First-principles data

| compound | symmetry | experimental value | functional | result |
|---|---|---|---|---|
| half-Heusler NiFeSb | - | saturation moment per atom 0.787 μB (C1_b half-Heusler) | DFT-r2SCAN | magnetic moment per atom 0.00 μB per atom |
| NiCuSbS$_{3}$ | No. 19 | - | DFT-HSE06 | calculated min. direct gap 1.42 eV |
| Hf$_{2}$Te | No. 194 | - | Eliashberg theory (on r2SCAN's linear response, with PBEsol's spin-orbit correction) | Sommerfeld constant from r2SCAN with any spin-orbit coupling correction included 3.12 mJ/(mol K²); r2SCAN superconducting critical temperature from the anisotropic Eliashberg equations with any spin–orbit coupling (SOC) correction applied 0.0 K; r2SCAN electron-phonon coupling constant λ including any spin-orbit correction 0.22; r2SCAN superconducting transition temperature from isotropic Eliashberg theory including any spin-orbit correction 0.0 K; electron–phonon coupling constant times mean square phonon energy 32.4 meV²; α²F-weighted log-average phonon energy from r2SCAN, including any correction for SOC 10.5 meV |
| MnAc$_{2}$O$_{5}$ | No. 62 | - | DFT-r2SCAN | average volume per atom 13.5 Å3/atom |
| TiBa$_{2}$OF$_{6}$(130) slab | No. 9 | - | r2SCAN+U+rVV10 | surface energy γ 0.49 J/m² |
| MoTiC$_{2}$ | No. 166 | - | DFT-r2SCAN | magnetic moment per atom 0.00 μB per atom |
| Cu$_{3}$DyS$_{3}$ | No. 148 | - | DFT-r2SCAN | bulk modulus 85 GPa |
| TaTiN | No. 156 | - | DFT-r2SCAN | formation enthalpy -1.27 eV/atom |
| Ga$_{2}$SiTe(102) slab | No. 122 | - | DFT-r2SCAN | surface energy γ 0.73 J/m² |
| alpha-GaLiO$_{2}$(10-17) slab | - | - | DFT-r2SCAN | surface energy γ 1.01 J/m² |
| Mg3MnNi8 | R3m | - | DFT-r2SCAN | crystal density 6.55 g/cm^3; decomposition energy ΔE$_{d}$ (compound minus competing phases) 24 meV atom⁻¹; cohesive energy 3.96 eV/atom; density of states at the Fermi energy 0.74 per eV per atom |
| Hg$_{5}$Nd$_{2}$ | No. 72 | - | DFT-r2SCAN | shear modulus of elasticity 21 GPa; tensile modulus 56 GPa |